DFT results

SnPd₂Sr₂ (C2/c) | r2SCAN | plasma frequency 2.75 eV | root mean square (RMS) electron velocity on the Fermi surface 3.35 ×10⁵ m/s | ρλ 23.9 ×10⁻¹⁶ Ω m² | min. plasma freq. 2.27 eV | maximum Drude plasma frequency 3.52 eV | ρ0λ along the best axis 16.6 ×10⁻¹⁶ Ω m²
FeGeO (Amm2) | r2SCAN | plasma frequency 4.16 eV | root mean square (RMS) electron velocity on the Fermi surface 5.81 ×10⁵ m/s | ρλ 21.6 ×10⁻¹⁶ Ω m² | min. plasma freq. 1.02 eV | maximum Drude plasma frequency 5.74 eV | ρ0λ along the best axis 12.7 ×10⁻¹⁶ Ω m²
YLaB₁₂ (P4/mmm) | r2SCAN | plasma frequency 5.81 eV | root mean square (RMS) electron velocity on the Fermi surface 10.6 ×10⁵ m/s | ρλ 15.6 ×10⁻¹⁶ Ω m² | min. plasma freq. 5.65 eV | maximum Drude plasma frequency 5.89 eV | ρ0λ along the best axis 15.2 ×10⁻¹⁶ Ω m²
IrNi₂Sb₆ (P3̄1m) | r2SCAN | plasma frequency 3.11 eV | root mean square (RMS) electron velocity on the Fermi surface 5.16 ×10⁵ m/s | ρλ 28.9 ×10⁻¹⁶ Ω m² | min. plasma freq. 2.50 eV | maximum Drude plasma frequency 4.05 eV | ρ0λ along the best axis 18.9 ×10⁻¹⁶ Ω m²
Sc2NiPt3Ga2 (P3m1) | r2SCAN | plasma frequency 4.54 eV | root mean square (RMS) electron velocity on the Fermi surface 4.47 ×10⁵ m/s | ρλ 12.2 ×10⁻¹⁶ Ω m² | min. plasma freq. 3.48 eV | maximum Drude plasma frequency 4.99 eV | ρ0λ along the best axis 10.2 ×10⁻¹⁶ Ω m²
Lu₅Si₃B (P6₃/mcm) | r2SCAN | plasma frequency 2.53 eV | root mean square (RMS) electron velocity on the Fermi surface 2.68 ×10⁵ m/s | ρλ 22.4 ×10⁻¹⁶ Ω m² | min. plasma freq. 1.97 eV | maximum Drude plasma frequency 3.38 eV | ρ0λ along the best axis 12.7 ×10⁻¹⁶ Ω m²
Pt2AuIn (P4/mmm) | r2SCAN | plasma frequency 3.33 eV | root mean square (RMS) electron velocity on the Fermi surface 6.27 ×10⁵ m/s | ρλ 29.3 ×10⁻¹⁶ Ω m² | min. plasma freq. 3.10 eV | maximum Drude plasma frequency 3.74 eV | ρ0λ along the best axis 26.1 ×10⁻¹⁶ Ω m²
Ga₂Cu₂PtNi₂ (C2/m) | r2SCAN | plasma frequency 5.61 eV | root mean square (RMS) electron velocity on the Fermi surface 5.81 ×10⁵ m/s | ρλ 9.35 ×10⁻¹⁶ Ω m² | min. plasma freq. 4.73 eV | maximum Drude plasma frequency 6.29 eV | ρ0λ along the best axis 7.40 ×10⁻¹⁶ Ω m²
HfFe4Au (F-43m) | r2SCAN | plasma frequency 3.36 eV | root mean square (RMS) electron velocity on the Fermi surface 3.98 ×10⁵ m/s | ρλ 20.7 ×10⁻¹⁶ Ω m² | spin polarization P of the electric current 72 %
RhY₆As₂ (P6̄2m) | r2SCAN+rVV10 | plasma frequency 2.01 eV | root mean square (RMS) electron velocity on the Fermi surface 3.18 ×10⁵ m/s | ρλ 40.9 ×10⁻¹⁶ Ω m² | min. plasma freq. 1.37 eV | maximum Drude plasma frequency 2.90 eV | ρ0λ along the best axis 21.1 ×10⁻¹⁶ Ω m²
Al₁₂Au₇Y₂ (P3̄) | r2SCAN | plasma frequency 3.97 eV | root mean square (RMS) electron velocity on the Fermi surface 5.99 ×10⁵ m/s | ρλ 20.0 ×10⁻¹⁶ Ω m² | min. plasma freq. 3.34 eV | maximum Drude plasma frequency 5.00 eV | ρ0λ along the best axis 13.6 ×10⁻¹⁶ Ω m²
AuRhGe₂ (R3̄m) | r2SCAN | plasma frequency 3.04 eV | root mean square (RMS) electron velocity on the Fermi surface 3.14 ×10⁵ m/s | ρλ 18.8 ×10⁻¹⁶ Ω m² | min. plasma freq. 2.85 eV | maximum Drude plasma frequency 3.13 eV | ρ0λ along the best axis 17.9 ×10⁻¹⁶ Ω m²
NdCo2B2 (I4/mmm) | r2SCAN | plasma frequency 4.08 eV | root mean square (RMS) electron velocity on the Fermi surface 4.69 ×10⁵ m/s | ρλ 14.4 ×10⁻¹⁶ Ω m² | min. plasma freq. 3.80 eV | maximum Drude plasma frequency 4.58 eV | ρ0λ along the best axis 11.2 ×10⁻¹⁶ Ω m²
AlCu₃ (R3̄m) | r2SCAN | plasma frequency 7.81 eV | root mean square (RMS) electron velocity on the Fermi surface 10.3 ×10⁵ m/s | ρλ 8.49 ×10⁻¹⁶ Ω m² | min. plasma freq. 7.76 eV | maximum Drude plasma frequency 7.90 eV | ρ0λ along the best axis 8.02 ×10⁻¹⁶ Ω m²
AlAg₂Y (Fm3̄m) | r2SCAN | plasma frequency 5.01 eV | root mean square (RMS) electron velocity on the Fermi surface 7.51 ×10⁵ m/s | ρλ 15.3 ×10⁻¹⁶ Ω m²
La₆Sb₅Se (C2/m) | r2SCAN+rVV10 | plasma frequency 2.59 eV | root mean square (RMS) electron velocity on the Fermi surface 6.09 ×10⁵ m/s | ρλ 45.3 ×10⁻¹⁶ Ω m² | min. plasma freq. 2.53 eV | maximum Drude plasma frequency 2.69 eV | ρ0λ along the best axis 41.9 ×10⁻¹⁶ Ω m²
ordered SrMg₀.₅Zn₀.₅Ag (Ibam) | r2SCAN | plasma frequency 4.27 eV | root mean square (RMS) electron velocity on the Fermi surface 5.84 ×10⁵ m/s | ρλ 17.4 ×10⁻¹⁶ Ω m² | min. plasma freq. 2.80 eV | maximum Drude plasma frequency 5.04 eV | ρ0λ along the best axis 13.1 ×10⁻¹⁶ Ω m²
Ni₁₅Mn₄Nb (P4/mmm) | r2SCAN | plasma frequency 3.04 eV | root mean square (RMS) electron velocity on the Fermi surface 2.94 ×10⁵ m/s | ρλ 19.2 ×10⁻¹⁶ Ω m² | min. plasma freq. 2.20 eV | maximum Drude plasma frequency 3.39 eV | ρ0λ along the best axis 15.6 ×10⁻¹⁶ Ω m²
In₃Ti₃Zr₂ (Immm) | r2SCAN | plasma frequency 2.25 eV | root mean square (RMS) electron velocity on the Fermi surface 2.61 ×10⁵ m/s | ρλ 27.3 ×10⁻¹⁶ Ω m² | min. plasma freq. 1.84 eV | maximum Drude plasma frequency 2.88 eV | ρ0λ along the best axis 17.9 ×10⁻¹⁶ Ω m²
CuCaSrGeSi₂ (Fmmm) | r2SCAN | plasma frequency 1.90 eV | root mean square (RMS) electron velocity on the Fermi surface 4.78 ×10⁵ m/s | ρλ 66.5 ×10⁻¹⁶ Ω m² | min. plasma freq. 1.46 eV | maximum Drude plasma frequency 2.43 eV | ρ0λ along the best axis 42.2 ×10⁻¹⁶ Ω m²
ordered Ba₂In₀.₅Ga₀.₅ (P4/mmm) | r2SCAN+rVV10 | plasma frequency 2.65 eV | root mean square (RMS) electron velocity on the Fermi surface 4.50 ×10⁵ m/s | ρλ 33.7 ×10⁻¹⁶ Ω m² | min. plasma freq. 1.60 eV | maximum Drude plasma frequency 3.04 eV | ρ0λ along the best axis 25.2 ×10⁻¹⁶ Ω m²
CoTi₅As₂ (I4/mcm) | r2SCAN | plasma frequency 2.22 eV | root mean square (RMS) electron velocity on the Fermi surface 1.79 ×10⁵ m/s | ρλ 19.1 ×10⁻¹⁶ Ω m² | min. plasma freq. 1.92 eV | maximum Drude plasma frequency 2.74 eV | ρ0λ along the best axis 12.7 ×10⁻¹⁶ Ω m²
ZrTi7N8 (Fm-3m) | r2SCAN | plasma frequency 7.08 eV | root mean square (RMS) electron velocity on the Fermi surface 6.78 ×10⁵ m/s | ρλ 6.86 ×10⁻¹⁶ Ω m²
Bi₄Mg₃Sr₂ (Cmce) | r2SCAN+rVV10 | plasma frequency 2.92 eV | root mean square (RMS) electron velocity on the Fermi surface 5.94 ×10⁵ m/s | ρλ 43.3 ×10⁻¹⁶ Ω m² | min. plasma freq. 1.01 eV | maximum Drude plasma frequency 4.70 eV | ρ0λ along the best axis 19.6 ×10⁻¹⁶ Ω m²
La6Pd5Ag (Immm) | r2SCAN | plasma frequency 4.54 eV | root mean square (RMS) electron velocity on the Fermi surface 4.78 ×10⁵ m/s | ρλ 12.2 ×10⁻¹⁶ Ω m² | min. plasma freq. 4.15 eV | maximum Drude plasma frequency 4.76 eV | ρ0λ along the best axis 11.3 ×10⁻¹⁶ Ω m²
Al₃PtSc₄ (P4/mmm) | r2SCAN | plasma frequency 3.28 eV | root mean square (RMS) electron velocity on the Fermi surface 4.71 ×10⁵ m/s | ρλ 22.4 ×10⁻¹⁶ Ω m² | min. plasma freq. 2.36 eV | maximum Drude plasma frequency 3.65 eV | ρ0λ along the best axis 18.7 ×10⁻¹⁶ Ω m²
Ag₂Mg₃ (I4/mmm) | r2SCAN | plasma frequency 7.67 eV | root mean square (RMS) electron velocity on the Fermi surface 12.7 ×10⁵ m/s | ρλ 11.0 ×10⁻¹⁶ Ω m² | min. plasma freq. 7.65 eV | maximum Drude plasma frequency 7.70 eV | ρ0λ along the best axis 10.9 ×10⁻¹⁶ Ω m²
Rh₂NiFe₅ (I4/mmm) | r2SCAN | plasma frequency 4.79 eV | root mean square (RMS) electron velocity on the Fermi surface 4.02 ×10⁵ m/s | ρλ 13.2 ×10⁻¹⁶ Ω m² | min. plasma freq. 4.73 eV | maximum Drude plasma frequency 4.90 eV | ρ0λ along the best axis 12.6 ×10⁻¹⁶ Ω m²
Fe₉Zr₂Y (R3̄m) | r2SCAN | plasma frequency 2.93 eV | root mean square (RMS) electron velocity on the Fermi surface 3.12 ×10⁵ m/s | ρλ 19.6 ×10⁻¹⁶ Ω m² | min. plasma freq. 2.31 eV | maximum Drude plasma frequency 3.19 eV | ρ0λ along the best axis 16.5 ×10⁻¹⁶ Ω m²
V₁₆SiC₄ (C2/m) | r2SCAN | plasma frequency 2.07 eV | root mean square (RMS) electron velocity on the Fermi surface 1.70 ×10⁵ m/s | ρλ 21.5 ×10⁻¹⁶ Ω m² | min. plasma freq. 1.86 eV | maximum Drude plasma frequency 2.42 eV | ρ0λ along the best axis 16.7 ×10⁻¹⁶ Ω m²
Zn₆CaSr₅ (Cmmm) | r2SCAN | plasma frequency 4.24 eV | root mean square (RMS) electron velocity on the Fermi surface 5.40 ×10⁵ m/s | ρλ 16.6 ×10⁻¹⁶ Ω m² | min. plasma freq. 3.93 eV | maximum Drude plasma frequency 4.49 eV | ρ0λ along the best axis 15.8 ×10⁻¹⁶ Ω m²
CoTaTe2 (P21/c) | r2SCAN+rVV10 | plasma frequency 0.62 eV | root mean square (RMS) electron velocity on the Fermi surface 1.38 ×10⁵ m/s | ρλ 191 ×10⁻¹⁶ Ω m² | min. plasma freq. 0.56 eV | maximum Drude plasma frequency 0.65 eV | ρ0λ along the best axis 173 ×10⁻¹⁶ Ω m²